First-principles data

amorphous SiO2 with 4.1 OH per nm², tetraisopropoxohafnium adsorbed on a full inhibitor layer of bis(dimethylamino)dimethylsilane (bound by SiMe2(NMe2)2 + H* → SiC4H12N* + C2H7N; 2.1 per nm²), less one molecule per cell,, 1.45 nm² cell / transition-state theory on optB88-vdW//r2SCAN+rVV10 (remark: not checked against measurements; crowded by its periodic images; one patch of a glass that a learned potential made; the reference layer relaxed to a lower form; the slab has a lower form; with estimated vibrations) / Arrhenius desorption activation energy of the intact molecule at 250 °C 1.52 eV / lg(k_des/s⁻¹), molecular desorption, T = 150 °C 1.8 / lg(k_des/s⁻¹), molecular desorption, T = 250 °C 5.2 / lg(k_des/s⁻¹), molecular desorption, T = 350 °C 7.6